DFT results

According to PBEsol, LaIrAs2 (lanthanum iridium arsenide) (space group R-3m) has a VRH shear modulus G of 65.12 GPa, a Hill Young's modulus E_H of 166.8 GPa, a C11 of 253.4 GPa, a C12 of 87.93 GPa, a C13 of 85.73 GPa and a C33 of 150.2 GPa.
According to PET-OMat-S (machine-learned potential), the Ir-Rh-Ni-Pt compound Ir4Rh6NiPt3 (space group P1) has a VRH shear modulus G of 137.0 GPa, a Hill Young's modulus E_H of 351.2 GPa, a highest zone-center phonon frequency of the computed cell of 224.9 1/cm, an E_mix (ref. Ir2Rh3Pt2 and Ir2Rh3Ni2, both C2/m) of 1.606 meV atom⁻¹, a ν_H of 0.281 and a longitudinal sound velocity v_l (polycrystalline) of 5.172 km s⁻¹.
According to r²SCAN, C16N8H48BrCl3 (space group P1) has a VRH shear modulus G of 5.86 GPa, a Hill Young's modulus E_H of 15.14 GPa, an E_mix (ref. C4N2H12Br and C4N2H12Cl, both P21/c) of 0.227 meV atom⁻¹, a ν_H of 0.292, a longitudinal sound velocity v_l (polycrystalline) of 3.846 km s⁻¹ and a transverse sound velocity v_t of the polycrystalline aggregate of 2.086 km s⁻¹.
At the PET-OMat-S (machine-learned potential) level, YAuSi (yttrium gold silicide) (space group P-62m) shows a VRH shear modulus G of 42.03 GPa, a Hill Young's modulus E_H of 110.2 GPa, a C11 of 141.8 GPa, a C12 of 61.18 GPa, a C13 of 81.99 GPa and a C33 of 145.6 GPa.
At the PET-MAD-S 1.6+D3(BJ) (machine-learned potential) level, ScSeCl (space group Pmmn) shows a VRH shear modulus G of 18.62 GPa, a Hill Young's modulus E_H of 46.17 GPa and a ν_H of 0.240.
According to PET-MAD-S 1.6 (machine-learned potential), Tl6SePo2 (space group C2/m) has a VRH shear modulus G of 5.31 GPa, a Hill Young's modulus E_H of 14.05 GPa, a ν_H of 0.323, a longitudinal sound velocity v_l (polycrystalline) of 1.583 km s⁻¹, a transverse sound velocity v_t of the polycrystalline aggregate of 0.809 km s⁻¹ and a Debye temperature from elastic constants of 79.43 K.
At the SevenNet-0 (machine-learned potential) level, the La-Ni-Ga compound La2NiGa6 (space group Fm-3m) shows a VRH shear modulus G of 23.62 GPa, a Hill Young's modulus E_H of 64.71 GPa, a C11 of 122.8 GPa, a C12 of 63.04 GPa, a C44 of 20.17 GPa and a ν_H of 0.370.
At the MACE-MPA-0 (machine-learned potential) level, Sc5InGaN7 (scandium indium gallium nitride) (space group R3m) shows a VRH shear modulus G of 125.7 GPa, a Hill Young's modulus E_H of 309.0 GPa, a C11 of 382.3 GPa, a C12 of 109.8 GPa, a C13 of 85.79 GPa and a C33 of 383.7 GPa.
According to SevenNet-0 (machine-learned potential), Ti4Ni3PtGe4 (titanium nickel platinum germanide) (space group P-43m) has a VRH shear modulus G of 31.23 GPa, a Hill Young's modulus E_H of 87.08 GPa, a highest zone-center phonon frequency of the computed cell of 256.9 1/cm, an E_mix (ref. TiPtGe and TiNiGe, both F-43m) of 8.418 meV atom⁻¹, a ν_H of 0.394 and a longitudinal sound velocity v_l (polycrystalline) of 4.913 km s⁻¹.
According to MACE-MPA-0 (machine-learned potential), Ta2Ir5RuSi4 (space group I4/mmm) has a VRH shear modulus G of 105.0 GPa, a Hill Young's modulus E_H of 283.4 GPa, a highest zone-center phonon frequency of the computed cell of 375.5 1/cm, an E_mix (ref. TaRu3Si2 and TaIr3Si2, both P4/mmm) of -36.59 meV atom⁻¹, a ν_H of 0.350 and a longitudinal sound velocity v_l (polycrystalline) of 5.453 km s⁻¹.
At the r²SCAN level, Li4Ba2SrCaP4 (space group C2/m) shows a VRH shear modulus G of 33.84 GPa, a Hill Young's modulus E_H of 81.29 GPa, an E_mix (ref. Li2BaCaP2 and Li2BaSrP2, both P-3m1) of 7.880 meV atom⁻¹, a ν_H of 0.201, a longitudinal sound velocity v_l (polycrystalline) of 5.229 km s⁻¹ and a transverse sound velocity v_t of the polycrystalline aggregate of 3.198 km s⁻¹.
According to Stillinger-Weber (force field), Cd2Hg2SSe3 (space group Amm2) has a VRH shear modulus G of 26.27 GPa, a Hill Young's modulus E_H of 68.04 GPa, a highest zone-center phonon frequency of the computed cell of 341.9 1/cm, an E_mix (ref. Cd4SSe3 and Hg4SSe3, both Amm2) of 0.189 meV atom⁻¹, a ν_H of 0.295 and a longitudinal sound velocity v_l (polycrystalline) of 3.634 km s⁻¹.
At the HSE06 level, MgBeSn2P4 (magnesium beryllium tin phosphide) (space group I-4) shows a VRH shear modulus G of 40.37 GPa, a Hill Young's modulus E_H of 102.0 GPa, a C11 of 104.6 GPa, a C12 of 53.63 GPa, a C13 of 53.46 GPa and a C33 of 117.1 GPa.
At the HSE06 level, Cs2MgCrH6 (cesium magnesium chromium hydride) (space group P-3m1) shows a VRH shear modulus G of 11.47 GPa, a Hill Young's modulus E_H of 28.77 GPa, a C11 of 31.75 GPa, a C12 of 12.32 GPa, a C13 of 0.47 GPa and a C33 of 97.88 GPa.
According to r²SCAN, Al3BP4 (space group Cm) has a VRH shear modulus G of 63.10 GPa, a Hill Young's modulus E_H of 156.6 GPa, a ν_H of 0.241, a Vickers hardness (empirical model) of 9.528 GPa, a longitudinal sound velocity v_l (polycrystalline) of 8.654 km s⁻¹ and a transverse sound velocity v_t of the polycrystalline aggregate of 5.054 km s⁻¹.
At the MACE-MPA-0 (machine-learned potential) level, the Sr-Ni-Cu compound Sr2NiCu (space group R3m) shows a VRH shear modulus G of 12.97 GPa, a Hill Young's modulus E_H of 33.36 GPa, a C11 of 58.51 GPa, a C12 of 21.23 GPa, a C13 of 11.51 GPa and a C33 of 37.53 GPa.
At the MACE-MPA-0 (machine-learned potential) level, the Ta-Nb-Mn-Ru compound TaNb3Mn2Ru6 (space group I4mm) shows a VRH shear modulus G of 67.57 GPa, a Hill Young's modulus E_H of 183.3 GPa, a highest zone-center phonon frequency of the computed cell of 246.5 1/cm, an E_mix (ref. Ta2MnRu3 and Nb2MnRu3, both P4/mmm) of -0.573 meV atom⁻¹, a ν_H of 0.356 and a longitudinal sound velocity v_l (polycrystalline) of 5.352 km s⁻¹.
According to PET-OMAD-S (machine-learned potential), the Ta-Cu compound Ta3Cu2 (space group I4/mmm) has a VRH shear modulus G of 50.27 GPa, a Hill Young's modulus E_H of 137.8 GPa, a C11 of 211.9 GPa, a C12 of 186.7 GPa, a C13 of 127.1 GPa and a C33 of 293.8 GPa.
According to r²SCAN, FeSi2 (space group P42/mnm) has a VRH shear modulus G of 78.88 GPa, a Hill Young's modulus E_H of 200.9 GPa, a C11 of 215.9 GPa, a C12 of 189.5 GPa, a C13 of 57.57 GPa and a C33 of 294.1 GPa. As measured, FeSi2 (Cmce) has a Young's modulus of 205 GPa.
At the MACE-MPA-0 (machine-learned potential) level, Bi2AsSe (space group R-3m) (remark: doubtful: it relaxed to a cell whose proportions differ from the given one's by over 8%) shows a VRH shear modulus G of 17.98 GPa, a Hill Young's modulus E_H of 48.86 GPa, a C11 of 84.09 GPa, a C12 of 41.62 GPa, a C13 of 51.91 GPa and a C33 of 63.22 GPa.
According to PBEsol, Ba2PbSrO4 (barium lead strontium oxide) (space group Cmmm) has a VRH shear modulus G of 42.23 GPa, a Hill Young's modulus E_H of 108.9 GPa, a highest zone-center phonon frequency of the computed cell of 419.7 1/cm, a ν_H of 0.289, a longitudinal sound velocity v_l (polycrystalline) of 4.523 km s⁻¹ and a transverse sound velocity v_t of the polycrystalline aggregate of 2.465 km s⁻¹.
At the PET-OMAD-S (machine-learned potential) level, BaGeTe3 (space group P-1) shows a VRH shear modulus G of 6.23 GPa, a Hill Young's modulus E_H of 16.66 GPa, a highest zone-center phonon frequency of the computed cell of 227.9 1/cm, a ν_H of 0.338, a longitudinal sound velocity v_l (polycrystalline) of 2.150 km s⁻¹ and a transverse sound velocity v_t of the polycrystalline aggregate of 1.063 km s⁻¹.
According to PET-OMat-S (machine-learned potential), the Ti-Cu-Ag compound Ti4Cu5Ag (space group Cmmm) has a VRH shear modulus G of 34.01 GPa, a Hill Young's modulus E_H of 93.45 GPa, a highest zone-center phonon frequency of the computed cell of 251.0 1/cm, a ν_H of 0.374, a longitudinal sound velocity v_l (polycrystalline) of 4.901 km s⁻¹ and a transverse sound velocity v_t of the polycrystalline aggregate of 2.201 km s⁻¹.
According to SevenNet-l3i5 (machine-learned potential), Cd2HgS2Te (space group I-4m2) has a VRH shear modulus G of 13.13 GPa, a Hill Young's modulus E_H of 35.85 GPa, a C11 of 67.08 GPa, a C12 of 28.69 GPa, a C13 of 38.97 GPa and a C33 of 51.45 GPa.